Simulation summary

## Fe2Pd8Ir in C2/m
MACE-MPA-0 (machine-learned potential) results
remark: without LO-TO splitting
highest Γ-point phonon frequency: 207 cm^-1

## InN8ScY6 in #10
PET-OMat-S (machine-learned potential) results
remark: without LO-TO splitting
highest Γ-point phonon frequency: 559 cm^-1

## Ca2LaPt2PdCd3 in Amm2
DFT-PBEsol results
remark: without LO-TO splitting
highest Γ-point phonon frequency: 189 cm^-1

## AgCuZn4 in #12
DFT-PBEsol results
remark: without LO-TO splitting
highest Γ-point phonon frequency: 204 cm^-1

## BeCd7SeTe7 in #160
SevenNet-0 (machine-learned potential) results
remark: without LO-TO splitting
highest Γ-point phonon frequency: 439 cm^-1

## Co3Ir3W2 in #187
PET-OMat-S (machine-learned potential) results
remark: without LO-TO splitting
highest Γ-point phonon frequency: 246 cm^-1

## Au3BaCu2 in #191
MACE-MPA-0 (machine-learned potential) results
remark: without LO-TO splitting
highest Γ-point phonon frequency: 188 cm^-1

## AuCa2MgN in #123
DFT (LDA) results
remark: without LO-TO splitting
highest Γ-point phonon frequency: 552 cm^-1